Simulation summary

[DFT-PBEsol] rhombohedral NaAgTaSbO6 (space group R3, rhombohedral) (remark: doubtful: it includes the strain energy of another functional's geometry): mixing enthalpy with respect to R-3 Ag2TaSbO6 and R-3 Na2TaSbO6 = -1.140 meV atom⁻¹